At the r2SCAN on HSE06 geometries level, an interstitial Zn atom in c-Si (charge +1, spin 1/2, about Td symmetry, nucleus: Si with 4 Si at 2.36 to 2.42 Å and 1 Zn at 2.76 Å, 2.76 Å from the atom with the most spin, mean of 6 alike) (remark: probably depends on the cell's size; the isotropic part lacks core polarization) shows an isotropic hyperfine interaction with the ²⁹Si nucleus of -24.8 MHz and a b(²⁹Si) (A∥ = a + 2b) of -0.32 MHz.